DFT results

According to r²SCAN, a Ga atom (bonded to 5 O; 2.04 Å from the defect) at an O vacancy holding one H (charge +1; as H on metal; the missing O was bonded to 2 In and 1 Ga; nearest metals In at 2.0 Å, Ga at 2.0 Å, In at 2.1 Å, Ga at 3.0 Å and In at 3.5 Å) in low-density amorphous structure of InGaZnO4 at 5.24 grams per cubic centimetre (remark: such values missed their lab check; a learned potential made the glass; the sign means little, as η is near 1) has a ⁷¹Ga quadrupole coupling constant (C_Q) of 10.7 MHz and an asymmetry parameter η of the electric field gradient tensor of 0.98.
At the rev-vdW-DF2//r2SCAN+rVV10 level, the etch step (*O)2HfF2 + H2O(g) → (*O)HfF2(OH) + *OH (H2O breaking the Hf-O back bond; once the site has reacted with 1 HF; Hf in place of the reacting Si atom; the site also has a dative bond to *OH) on α-cristobalite SiO2(101) surface with 4.9 single silanols/nm² (in-plane cell area of 1.63 nm²) (remark: r2SCAN+rVV10 missed its lab check on barriers) shows an Ea (from the adsorbed state) of 0.92 eV, an ETS (relative to separated reactants) of 0.02 eV and a reverse activation energy from an intermediate of 0.02 eV.